{"formula": "SnCs2GeCl6", "sg": "No. 225", "xc": "HSE06", "calculated smallest direct gap [eV]": 1.20}